crystal, symmetry, system, method, "generalized coordinate change ΔQ, charge states +3/+2 [amu^½ Å]", largest atomic displacement between the +3 and +2 charge states [Å]
bixbyite indium oxide, Ia-3, "N in an interstitial position (N_{i}), spin-polarized, total moment 0 μB at charge state +3 and 1 μB at charge state +2", HSE06, 4.29, 0.57